Computed values

At the PBEsol ΔSCF on r2SCAN+rVV10 geometries level, a surface Cl atom (bonded to O of the adsorbate; 0.3 Å above the adsorbate-free surface's top heavy atom) beside reacted atomic O (turned into ClO (with Cl from the slab, on Si)) on α-cristobalite SiO2(101) with 4.9 Cl per nm² (coverage 0.61 per nm²) (remark: its lab check passed, but had no case like this; other products may be lower; less sure, as electrons probably drifted into a level that the hole pulls down) shows a core-level Cl 2p3/2 binding energy (from the vacuum level of the adsorbate-free surface, calibrated to one measured line) of 207.00 eV.

According to PBEsol ΔSCF on r2SCAN+rVV10 geometries, a Cl atom (in Cl2Si; bonded to Si; one of 2 alike) of reacted SiCl4 (split into Cl2Si (on O) and 2 × Cl (on Al)) on bare a-Al2O3 (coverage 0.90 per nm²) (remark: its lab check passed, but had no case like this; one small patch, and a learned potential made the glass; other products may be lower) has a core-level Cl 2p3/2 binding energy (from the vacuum level of the adsorbate-free surface, calibrated to one measured line) of 206.45 eV.

At the r2SCAN ΔSCF on r2SCAN+rVV10 geometries level, a Cl atom (bonded to Cl, and to Hf of the surface) of intact adsorbed Cl2 on hydroxylated monoclinic HfO2(-111) surface (2.3 terminal OH/nm², 2.3 bridging OH/nm²) (coverage 0.76 per nm²) (remark: its lab check passed, but had no case like this; less sure, as electrons probably drifted into a level that the hole pulls down) shows a core-level Cl 2p3/2 binding energy (from the vacuum level of the adsorbate-free surface, calibrated to one measured line) of 205.57 eV.

At the PBEsol ΔSCF on r2SCAN+rVV10 geometries level, a Cl atom (bonded to Si of the surface) of reacted SiHCl3 (split into Cl2HSi (on Ge) and Cl (on Si)) on bare Si0.5Ge0.5(100), with buckled dimers (p(2×2)) (coverage 0.82 per nm²) (remark: its lab check passed, but had no case like this; one random arrangement of the alloy; other products may be lower) shows a core-level Cl 2p3/2 binding energy (from the vacuum level of the adsorbate-free surface, calibrated to one measured line) of 203.85 eV.

At the PBEsol ΔSCF on r2SCAN+rVV10 geometries level, a Cl atom (bonded to Si of the surface) of the adsorbed product of the step HfCl4 → HfCl3* + Cl* on bare (0001) face of beta-Si3N4 (coverage 0.67 per nm²) (remark: its lab check passed, but had no case like this; the surface is metastable, as it has a lower form; the product may have lower forms) shows a core-level Cl 2p3/2 binding energy (from the vacuum level of the adsorbate-free surface, calibrated to one measured line) of 204.35 eV.

At the r2SCAN ΔSCF on r2SCAN+rVV10 geometries level, a Cl atom (in Cl3Hf; bonded to Hf) of reacted HfCl4 (split into Cl3Hf (on Mo and O) and Cl (on Mo)) on Mo(110)-(2×1) with 0.5 ML of O in threefold hollow sites (coverage 0.89 per nm²) (remark: its lab check passed, but had no case like this; other products may be lower) shows a core-level Cl 2p3/2 binding energy (from the Fermi level, calibrated to one measured line) of 199.14 eV.

According to RPBE ΔSCF on r2SCAN+rVV10 geometries, a Cl atom (bonded to Zr) of intact adsorbed ZrCl4 on 0.25 ML O(hcp)/Ru(0001)-(2×2) (coverage 0.99 per nm²) (remark: its lab check passed, but had no case like this) has a core-level Cl 2p3/2 binding energy (from the Fermi level, calibrated to one measured line) of 198.47 eV.

At the r2SCAN ΔSCF on r2SCAN+rVV10 geometries level, a surface Cl atom (bonded to Hf of the adsorbate; 3.2 Å above the adsorbate-free surface's top heavy atom) beside reacted HfI4 (split into ClHfI3 (with Cl from the slab, with no bond to the surface) and I (on Si)) on Si(100)-(2×1), with one Cl on each dimer atom (coverage 0.85 per nm²) (remark: its lab check passed, but had no case like this; other products may be lower) shows a core-level Cl 2p3/2 binding energy (from the vacuum level of the adsorbate-free surface, calibrated to one measured line) of 204.78 eV.

At the RPBE ΔSCF on r2SCAN+rVV10 geometries level, a Cl atom (bonded to Sn, and to Si of the surface; one of 2 alike) of intact adsorbed SnCl4 on bare NiSi(010), in the setting Pnma, whose b is the shortest axis (coverage 0.89 per nm²) (remark: its lab check passed, but had no case like this; the thin slab distorts; the surface is metastable, as it has a lower form; partly dissociated, with a bond stretched by over 18%; at best metastable, as a reacted form is lower) shows a core-level Cl 2p3/2 binding energy (from the Fermi level, calibrated to one measured line) of 199.00 eV.

At the PBEsol ΔSCF on r2SCAN+rVV10 geometries level, a Cl atom (in ClHSi; bonded to Si) of reacted SiH2Cl2 (split into ClH2Si (on Co and Si) and Cl (on Co and Si)) on clean Si-Co-Si trilayer-terminated CoSi2(111) (coverage 0.91 per nm²) (remark: its lab check passed, but had no case like this; other products may be lower) shows a core-level Cl 2p3/2 binding energy (from the Fermi level, calibrated to one measured line) of 199.16 eV.

At the r2SCAN ΔSCF on r2SCAN+rVV10 geometries level, a Cl atom (in Cl3Si; bonded to Si) of reacted SiCl4 (split into Cl3Si (on Ti) and Cl (on Ti)) on clean TiN(100) surface (coverage 0.86 per nm²) (remark: its lab check passed, but had no case like this; other products may be lower; a charge-transfer final state, so the main line may lie higher) shows a core-level Cl 2p3/2 binding energy (from the Fermi level, calibrated to one measured line) of 199.78 eV.

At the PBEsol ΔSCF on r2SCAN+rVV10 geometries level, a Cl atom (bonded to 3 Cu of the surface) of reacted ClF (split into F (on Cu) and Cl (on Cu)) on bare Cu(111) (coverage 1.14 per nm²) (remark: its lab check passed, but had no case like this; other products may be lower) shows a core-level Cl 2p3/2 binding energy (from the Fermi level, calibrated to one measured line) of 198.37 eV.